Simulation summary

Within HSE06 hybrid DFT, SnAgBaNaTe3S in P1, No. 1 (remark: doubtful: it includes the strain energy of another functional's geometry) is found to have an energy of mixing ΔE_mix (reference states: NaBaAgSnS4 and NaBaAgSnTe4, both in space group I-4) of 15.05 meV atom⁻¹.